Crystal & Space group & System & Theory & Remark & Work function [eV] & measured \\
\hline
Ge1 Si1 Ta1 & P3$_{2}$12 & (0001) surface, 8.9 Å thick film & PBE & - & 4.49 & - \\
bcc Ta & - & (110) surface, 9.3 Å thick film & PBEsol & - & 4.88 & work function 4.75 eV (single crystal, (110) face, thermionic emission) \\
Cd1 Ni1 Se2 & R3m & (11-20) surface, 8.2 Å thick film & r²SCAN & doubtful & 5.29 & - \\
Br4 Fe1 I4 Ni3 & - & two-dimensional structure & PBEsol & doubtful & 4.91 & - \\